At the PET-MAD-S 1.6 (machine-learned potential) level, the (110) Nb3Mo4 surface (space group C2/m) (thickness t = 9.2 Å) shows a surface formation energy of 3.00 J/m2.
Measurements on SiO2 (phase not stated) find a mean surface energy of 0.287 J/m². At the PET-MAD-S 1.6 (machine-learned potential) level, the (110) surface of stishovite (SiO2) (space group P42/mnm) (5.9 Å film) shows a surface formation energy of 1.07 J/m2.
At the WC level, the (110) surface of CoFe (space group Cmme) (9.1 Å film) shows a surface formation energy of 3.16 J/m2.
At the r2SCAN meta-GGA level, the (11-20) surface of Ga2AlSb3 (space group P3m1) (6.6 Å film) shows a surface formation energy of 0.62 J/m2.
According to AM05, the (001) K2SnTe3 surface (space group Cmce) (thickness t = 13.3 Å) (remark: doubtful: it includes the strain energy of another functional's geometry) has a surface formation energy of 0.18 J/m2.
When GaP (F-43m) is measured, the surface energy is 1.5 J/m² (single crystal, (110) face, indentation bend fracture). At the WC level, the (11-20) 2H-gallium phosphide surface (thickness t = 7.8 Å) (remark: doubtful: it includes the strain energy of another functional's geometry) shows a surface formation energy of 0.79 J/m2.
According to PET-OMat-S (machine-learned potential), the (11-20) surface of wurtzite BP (space group P63mc) (4.8 Å film) has a surface formation energy of 1.70 J/m2.
According to DFT-LDA, the (100) AgLiS surface (space group Cmcm) (thickness t = 9.0 Å) has a surface formation energy of 0.44 J/m2.
According to WC, the (100) PdZnAl4 surface (space group I422) (thickness t = 6.2 Å) (remark: doubtful: it includes the strain energy of another functional's geometry) has a surface formation energy of 1.33 J/m2.
At the DFT (PBE) level, the (111) TeS3 surface (space group Im-3m) (thickness t = 9.6 Å) shows a surface formation energy of -0.22 J/m2.
According to SevenNet-l3i5 (machine-learned potential), the (100) monoclinic cobalt monogermanide surface (thickness t = 11.4 Å) has a surface formation energy of 1.61 J/m2.
At the DFT (PBE) level, the (11-20) Ga2AlAs3 surface (space group P3m1) (thickness t = 6.1 Å) shows a surface formation energy of 0.65 J/m2.